The (1 1 0) surface of L21 Ni₂MnIn (film 6.4 angstroms in thickness) was studied in GGA-PBEsol, where its D(E) averaged from about 0.2 eV below to about 0.2 eV above EF equals 0.738 states/eV per atom, its spin polarisation of the electronic states near the Fermi level equals -24.17 % and its maximum atom-resolved spin moment equals 4.018 μ_B.
A two-dimensional structure of 3R-GaSe (2 layers thick) was studied in GLLB-SC, where its conduction-band effective mass equals 0.16 m_e.
Within r2SCAN+rVV10, Cs₂SiCl₂F₄ (space group #139) is found to have a hole effective mass (harmonic mean over directions) of 2.154 m_e.
A two-dimensional structure of MoSeTe (space group #8) (2 layers thick) was studied in PBE+D3(BJ), where its cleaving energy equals 0.6 J/m².